Computed values

Formula & Space group & System & Theory & Remark & ⁶⁹Ga isotropic hyperfine coupling [MHz] & b(⁶⁹Ga) (axial hf term, A∥ = a + 2b) [MHz] \\
\hline
wurtzite GaN & - & Cd$_{Ga}$–Mn$_{Ga}$ center, charge 0, spin 3/2, about Cs symmetry, nucleus: Ga with 4 N at 1.93 to 2.00 Å, 3.17 Å from the atom with the most spin & PBEsol on HSE06 geometries & the isotropic part lacks core polarization & 17.0 & 0.96 \\
beta-Ga$_2$O$_3$ & #12 & Li$_{Ga}$–Ti$_{Ga}$ center, charge +2, spin 3/2, on the Ga site with 4 O at a mean 1.84 Å and the Ga site with 6 O at a mean 2.00 Å, about Cs symmetry, nucleus: Ga with 4 O at 1.82 to 1.89 Å, 3.54 Å from the atom with the most spin, mean of 2 alike & r2SCAN on HSE06 geometries & the ground state is unsure; the isotropic part lacks core polarization; in a test radical the isotropic part was over 25% off the all-electron value & -26.6 & 0.45 \\